Simulation summary

r2SCAN+rVV10 run on FrLiCdTe2 (I-4m2, tetragonal) finished: average net Bader charge per Fr atom = 0.78 e, average net Bader charge per Li atom = 0.88 e, average net Bader charge per Cd atom = 0.50 e, average net Bader charge per Te atom = -1.08 e
r2SCAN run on Nb6InBi (Pm-3, cubic) finished: average net Bader charge per Nb atom = 0.29 e, average net Bader charge per In atom = -0.73 e, average net Bader charge per Bi atom = -1.02 e